Task: estimate the r2SCAN result for Hf2Ti3CN4 (#107).
Answer: theoretical energy gap 0.0 eV

Q: What does HSE06 give for the (110) face of PtCuAl (#216) (8.2 Å thick)?
A: The theoretical energy gap is 0.0 eV.

Q: What does rVV10 give for an ultrathin sheet of ordered BiSbSe1.5Te1.5 (#10) (1 ML)?
A: The theoretical energy gap is 0.5 eV.

Task: estimate the r2SCAN result for the (100) face of CuZn2Al (#59) (6.4 Å thick).
Answer: theoretical energy gap 0.0 eV

Q: What does HSE06 give for SrSiV2O8 (#147)?
A: The theoretical energy gap is 4.6 eV.

Q: What does PBEsol give for the (100) face of LaYSbO2 (#107) (5.9 Å thick)?
A: The theoretical energy gap is 0.0 eV.

Q: What does PBEsol give for PuAl4 (#74) (remark: not the ground state)?
A: The theoretical energy gap is 0.0 eV.

Task: estimate the B3PW91 result for Ca2TiGeO6 (#87).
Answer: theoretical energy gap 4.9 eV

Task: estimate the PBEsol+D3 result for B8P2As2BiSb3 (#6).
Answer: theoretical energy gap 0.4 eV

Q: What does PBEsol give for the (100) surface of YSc2N3 (Cmcm) (5.7 Å film)?
A: The theoretical energy gap is 1.2 eV.

Q: What does HSE06 give for Co8Ga (#139)?
A: The theoretical energy gap is 0.0 eV.

Q: What does PBEsol give for Zr3C2 (#71)?
A: The theoretical energy gap is 0.0 eV.

Task: estimate the HSE06 result for the (11-20) face of RbMgSbBr6 (#149) (7.1 Å thick).
Answer: theoretical energy gap 4.2 eV

Task: estimate the r2SCAN+rVV10 result for MoCrAs3P (Cm).
Answer: theoretical energy gap 0.0 eV

Task: estimate the HISS result for the (100) face of Ti2Pd2Ag (#127) (14.8 Å thick).
Answer: theoretical energy gap 0.0 eV

Task: estimate the PBEsol result for the (100) face of ScRhCoSi2 (#119) (5.8 Å thick).
Answer: theoretical energy gap 0.0 eV

In the lab, MgGeP2 (sphalerite, F-43m) shows a band gap of 2.0 eV.
Q: What does evGW@r2SCAN give for MgGeP2 (#43)?
A: The theoretical energy gap is 2.2 eV.

Task: estimate the HSE06 result for the (10-11) face of Pd2Sn4Sb (#166) (7.7 Å thick).
Answer: theoretical energy gap 0.0 eV

Task: estimate the HSE06 result for La5InSe4 (#87).
Answer: theoretical energy gap 0.0 eV

Q: What does HSE06 give for the (010) surface of YHfNi2Al4 (Amm2) (10.1 Å film)?
A: The theoretical energy gap is 0.0 eV.

Task: estimate the HSE06 result for the (101) face of LaNi4Ge2 (#140) (7.8 Å thick).
Answer: theoretical energy gap 0.0 eV

Q: What does HSE06 give for HfRuNiSi2 (#119)?
A: The theoretical energy gap is 0.0 eV.

Experiment gives SnO2 (phase not stated) a band gap of 3.6 eV (macroscopic bulk).
Q: What does SCAN give for SnO2 (#182)?
A: The theoretical energy gap is 2.8 eV.

Task: estimate the PBEsol result for ordered Zr0.5Ti0.5NbN2 (#156).
Answer: theoretical energy gap 0.0 eV